DFT results

[r2SCAN+U] NaCo(CO3)2 (R-3): quadrupole coupling size (Co) = 10.4 MHz, highest NQR line (Co) = 2.23 MHz, field gradient Vzz (C) = 2.94 ×10²¹ V/m², field gradient's asymmetry (C) = 0.00, field gradient Vzz (O) = 12.7 ×10²¹ V/m², field gradient's asymmetry (O) = 0.88
[r2SCAN] BeAl2S4 (beryllium aluminum sulfide) (I-42m, no. 121): quadrupole coupling size (Al) = 0.968 MHz, highest NQR line (Al) = 0.290 MHz, field gradient Vzz (S) = -8.33 ×10²¹ V/m², field gradient's asymmetry (S) = 0.33, quadrupole coupling size (S) = 14.0 MHz, highest NQR line (S) = 7.12 MHz
[r2SCAN] Li3Mg2ReO6 (lithium magnesium rhenium oxide) (C2/m, no. 12): quadrupole coupling size (Re) = 846 MHz, highest NQR line (Re) = 245 MHz
[r2SCAN] Cu-Zn-Ga compound CuZn4Ga (I4/mcm, no. 140): quadrupole coupling size (Zn) = 7.55 MHz, highest NQR line (Zn) = 2.25 MHz, field gradient Vzz (Ga) = -9.08 ×10²¹ V/m², field gradient's asymmetry (Ga) = 0.00, quadrupole coupling size (Ga) = 37.6 MHz, highest NQR line (Ga) = 18.8 MHz
[r2SCAN+U] CoGaCrO4 (cobalt gallium chromium oxide) (P4_122, no. 91): quadrupole coupling size (Ga) = 7.55 MHz, highest NQR line (Ga) = 4.29 MHz, field gradient Vzz (Cr) = 0.66 ×10²¹ V/m², field gradient's asymmetry (Cr) = 0.27, quadrupole coupling size (Cr) = 2.38 MHz, highest NQR line (Cr) = 1.20 MHz
[r2SCAN] MgMn2C (magnesium manganese carbide) (P6_3/mmc, no. 194): quadrupole coupling size (Mn) = 6.07 MHz, highest NQR line (Mn) = 1.82 MHz, field gradient Vzz (C) = 0.47 ×10²¹ V/m², field gradient's asymmetry (C) = 0.00
[r2SCAN+rVV10] C8H9CuF8N4Sb (P4/nmm, no. 129): quadrupole coupling size (Sb) = 27.9 MHz, highest NQR line (Sb) = 8.38 MHz, field gradient Vzz (C) = 3.24 ×10²¹ V/m², field gradient's asymmetry (C) = 0.95, field gradient Vzz (N) = -6.65 ×10²¹ V/m², field gradient's asymmetry (N) = 0.45
[r2SCAN] SrPt2O4 (strontium platinum oxide) (I4_1/a, no. 88): quadrupole coupling size (O) = 5.29 MHz, highest NQR line (O) = 1.49 MHz
[r2SCAN] La-Pd-Ag compound La2Pd2Ag (P4/mbm, no. 127): quadrupole coupling size (Pd) = 142 MHz, highest NQR line (Pd) = 40.8 MHz, field gradient Vzz (Ag) = 7.07 ×10²¹ V/m², field gradient's asymmetry (Ag) = 0.00
[r2SCAN] SrRuSi (strontium ruthenium silicide) (P4/nmm, no. 129): quadrupole coupling size (Ru) = 109 MHz, highest NQR line (Ru) = 32.8 MHz, field gradient Vzz (Si) = 2.84 ×10²¹ V/m², field gradient's asymmetry (Si) = 0.00
[r2SCAN] Al1 Cu4 Sc1 Ti1 Zn1 (P4/mmm, no. 123): quadrupole coupling size (Al) = 1.02 MHz, highest NQR line (Al) = 0.305 MHz
[r2SCAN+U] CsCeTa2O7 (cesium cerium tantalum oxide) (P4/mmm, no. 123): quadrupole coupling size (Ta) = 1219 MHz, highest NQR line (Ta) = 261 MHz